DFT results

At the DFT-r2SCAN level, the (100) surface of Sr2SnO4 (space group P42/ncm) (ending in half a plane of O over O) shows a filled surface states above valence top of 0.31 eV, an empty surface states below conduction bottom of 0.45 eV and a tensile surface stress averaged over directions of 0.9 N/m.

According to r²SCAN with HSE06 band edges, In-site Ce (Ce_{In}) in ZnInGaO₄ (indium gallium zinc oxide) (space group #160) (at the chemical potential limit most favorable to the defect) (remark: further charges may be stable) has a formation energy with Fermi level in mid gap of -0.29 eV.